[DFT (PBEsol)] AlGa3O6 in Cm: volume = 10.2 Å³/atom
[DFT (r2SCAN)] rhombohedral In₂SeS in R3m, rhombohedral, freestanding sheet, 2-layer stack (remark: doubtful): ionization potential = 6.00 eV
[DFT (LDA)] As₂Se₂S, freestanding sheet: electron affinity = 3.69 eV
[DFT (PBEsol)] O3-sodium chromite in R3̄m, rhombohedral, S_O defect, 1/14 substitution (remark: not the ground state): net spin moment of the cell = 21 μB, largest spin moment on one atom = 2.413 μB